r²SCAN gives Ga16Pd3Y4 (P4/mmm) a mean interband contribution to Im ε between 800 and 2500 nm of 42.0, an average 700–1350 nm optical absorption per particle volume for a small spherical nanoparticle in water of 3.22 μm² per μm³ and an average 400–700 nm optical absorption per particle volume for a small spherical nanoparticle in water of 10.7 μm² per μm³.